{"compound": "scission of surface-bound Ru(CH2CHCHCH2)(CO)3 into surface-bound Ru(CH2CHCHCH2)(CO)2 and CO on Ru(0001)", "method": "optB88-vdW//rev-vdW-DF2", "remark": "the same calculation in rev-vdW-DF2 missed its lab check", "forward barrier Ea,fwd, referenced to the adsorbed reactant [eV]": 0.70, "ETS − E(gas-phase reactant) [eV]": -3.30}
{"compound": "the reaction SiIOC(CH3)(CHC(CH3)(O))* → SiOC(CH3)(CHC(CH3)(O))* + I* on Si-terminated CoSi2(111)", "method": "rev-vdW-DF2", "remark": "this method missed its lab check", "forward barrier Ea,fwd, referenced to the adsorbed reactant [eV]": 0.60}
{"compound": "scission of surface-bound CHCC(O)CHCCC into surface-bound CHCC(O)CHC and C2 on Ir(211)", "method": "optB88-vdW//rev-vdW-DF2", "remark": "the same calculation in rev-vdW-DF2 missed its lab check", "forward barrier Ea,fwd, referenced to the adsorbed reactant [eV]": 1.20}
{"compound": "surface reaction SiH4_ads → SiH3_ads + H_ads on Mo(110) with 6.2 × 10¹⁴ cm⁻² of preadsorbed Br", "system": "1.12 nm² cell", "method": "RPBE//rev-vdW-DF2", "remark": "an adsorbed state may be short-lived; it may split as it lands", "forward barrier Ea,fwd, referenced to the adsorbed reactant [eV]": 0.08}
{"compound": "reaction Cu(dmap)2* → Cu(CH3N(CH3)CH2CH(CH2)O)(dmap)* + H* on Al-terminated θ-CuAl2(001) precovered with 15.9 Al per nm²", "system": "1.83 nm² cell, dmap: 1-dimethylamino-2-propoxide", "method": "rev-vdW-DF2", "remark": "this method missed its lab check on clean surfaces' barriers; an adsorbed state may be short-lived; the surface itself rearranges; only an estimate, as no saddle converged", "forward barrier Ea,fwd, referenced to the adsorbed reactant [eV]": 2.10}
{"compound": "reaction AlH2(Cp)* → AlH(Cp)* + H* on Al/Co-terminated CoAl(110)", "method": "optB88-vdW//rev-vdW-DF2", "remark": "the same calculation in rev-vdW-DF2 missed its lab check", "forward barrier Ea,fwd, referenced to the adsorbed reactant [eV]": 0.05, "ETS − E(gas-phase reactant) [eV]": -3.52}
{"compound": "SiI3OH* → SiI2OH* + I* on the Mo/Si-terminated (110) surface of tetragonal MoSi2", "method": "r²SCAN+rVV10//rev-vdW-DF2", "remark": "the same calculation in rev-vdW-DF2 missed its lab check; the barrier may be too low, as DFT didn't follow the whole path", "forward barrier Ea,fwd, referenced to the adsorbed reactant [eV]": 0.12, "ETS − E(gas-phase reactant) [eV]": -2.77}
{"compound": "the reaction CCHCH2CH(O)CHC* → CCHCH(O)CH2CC* + H* on W(110)", "method": "optB88-vdW//rev-vdW-DF2", "remark": "the same calculation in rev-vdW-DF2 missed its lab check", "forward barrier Ea,fwd, referenced to the adsorbed reactant [eV]": 0.60}
{"compound": "Ti(CH3)(NH3)Cl3(ads) → Ti(NH3)Cl3(ads) + CH3(ads) on mixed-terminated (N/Ti) TiN(100)", "method": "r²SCAN+rVV10//rev-vdW-DF2", "remark": "the same calculation in rev-vdW-DF2 missed its lab check", "forward barrier Ea,fwd, referenced to the adsorbed reactant [eV]": 1.36}
{"compound": "reaction Ni(Me-amd)2* → Ni(Me-amd)* + Me-amd* on Ni/Si-terminated NiSi(111)", "system": "Me-amd: N,N'-dimethylacetamidinate", "method": "rev-vdW-DF2", "remark": "this method missed its lab check", "forward barrier Ea,fwd, referenced to the adsorbed reactant [eV]": 0.20, "ETS − E(gas-phase reactant) [eV]": -4.67}
{"compound": "Sc(C2H4)Br2(ads) → ScBr2(ads) + C2H4(ads) on mixed-terminated (Al/Sc) Al3Sc(111)", "method": "RPBE//rev-vdW-DF2", "forward barrier Ea,fwd, referenced to the adsorbed reactant [eV]": 0.28}
{"compound": "CH3N* → CH2N* + H* step on the Si-terminated RhSi(011) slab (MnP prototype, axes b < a < c)", "method": "rev-vdW-DF2", "remark": "this method missed its lab check", "forward barrier Ea,fwd, referenced to the adsorbed reactant [eV]": 0.41}